| Crystal | Space group | Theory | Net moment [μB/atom] |
|---|---|---|---|
| CaV2O4 | #1 | r²SCAN+U | 0.00 |
| FeRuPtGa | #216 | r²SCAN | 1.12 |
| Ti3Nb2Ga | #164 | r²SCAN | 0.00 |
| Fe6Rh5Pt | #10 | r²SCAN | 2.14 |
| Hf4FeCo | I422 | r²SCAN | 0.00 |
| Ag3NpI2Br6 | #12 | r²SCAN+rVV10 | 0.00 |
| Sr2Ni5Cu5 | #47 | r²SCAN | 0.05 |
| Ca3ScMg4 | #123 | r²SCAN | 0.03 |